Calculated properties

* ZrMnAuIn [P4mm, #99], (110) slab, film thickness 9.8 Å: PBE surface energy σ 0.93 J m⁻²
* L10 PtZn [P4/mmm], (110) surface, 6.1 Å film: PBE surface energy σ 1.51 J m⁻²
* HfVN2 [P-6m2], (11-20) surface, 7.3 Å film: PBE (remark: doubtful: it includes the strain energy of another functional's geometry) surface energy σ 2.11 J m⁻²
* AlB2-type YB2, (11-20) slab, film thickness 11.5 Å: r2SCAN+rVV10 (remark: doubtful: it includes the strain energy of another functional's geometry) surface energy σ 2.31 J m⁻²